First-principles data

monoclinic Cu16RuCo [C2/m] by HSE06 => average DOS within approximately ±0.4 eV of the Fermi level 0.273 states/eV per atom, spin polarization near E_F -14.09 %, maximum spin magnetic moment on a single atom 1.982 μB
cubic Laves phase Cr2Ta, Na_Ta, substituted fraction x = 1/8 by MS-PBEl => average DOS within approximately ±0.4 eV of the Fermi level 0.731 states/eV per atom
L21 InAu2Gd, Gd_In^{0}, periodic cell with 32 atoms by r2SCAN => average DOS within approximately ±0.4 eV of the Fermi level 0.401 states/eV per atom, spin polarization near E_F -5.19 %, total magnetic moment per cell 64.63 μB, maximum spin magnetic moment on a single atom 6.845 μB
trigonal Ge2BiInTe5 [P3m1], Sn_In, substituted fraction x = 1/4 by r2SCAN => average DOS within approximately ±0.4 eV of the Fermi level 0.240 states/eV per atom
tetragonal La5BaS8 [I-4], V_La^{0} (site 1 of 2), periodic cell with 28 atoms by MS1 (remark: doubtful: the cell, or its vacuum, may be too small for this result) => average DOS within approximately ±0.4 eV of the Fermi level 0.510 states/eV per atom
TiPt4S3Se7 [P3m1] by N12 (remark: doubtful: the average over energy may be far from the value at the Fermi level itself, and can even change the other way) => average DOS within approximately ±0.4 eV of the Fermi level 0.255 states/eV per atom
VPt4Pd2 [C2/m], neutral Pd-on-Pt antisite (next to 4 Pd, 6 Pt and 2 V), 28-atom cell by r2SCAN+SOC => average DOS within approximately ±0.4 eV of the Fermi level 0.948 states/eV per atom
trigonal AuBa2 [P-3m1], Ag_Au, substituted fraction x = 1/9 by PBEsol => average DOS within approximately ±0.4 eV of the Fermi level 0.817 states/eV per atom
UAl3 [Pm-3m], Si substituting for Al, 1 in 24 by AM05+SOC (remark: not the ground state) => average DOS within approximately ±0.4 eV of the Fermi level 1.532 states/eV per atom, maximum spin magnetic moment on a single atom 1.398 μB, max. abs. orbital moment on a single atom 1.481 μB
TiMo [Pm-3m] by MN15-L => average DOS within approximately ±0.4 eV of the Fermi level 1.439 states/eV per atom
La6In2C [Fm-3m] by HSE06 => average DOS within approximately ±0.4 eV of the Fermi level 0.763 states/eV per atom
orthorhombic InPd2Sr5 [Fmmm], Ba_Sr (3-fold site), substituted fraction x = 1/20 by r2SCAN => average DOS within approximately ±0.4 eV of the Fermi level 0.516 states/eV per atom